We ran LDA on OCl2 [I4_1/amd] (remark: without LO-TO splitting) and found that its maximum zone-center phonon frequency (no LO-TO splitting) is 592 1/cm.

When LiIBr2 [P63/mmc] is calculated with HSE06 (remark: without LO-TO splitting), the maximum zone-center phonon frequency (no LO-TO splitting) is 253 1/cm.